Simulation summary

Within RPBE, Σ3 [1-10]((55-7)/(-1-13)) asymmetric tilt GB of fcc Cu (remark: the same calculation in r2SCAN missed its lab check; may depend on the cell's size) is found to have a grain boundary formation energy of 0.530 J/m². Within r²SCAN, the Σ97 (940)[001] symmetric tilt grain boundary in fcc Al (remark: this method missed its lab check) is found to have a GBE of 0.704 J/m² and an excess volume divided by interface area, δV of 0.54 Å.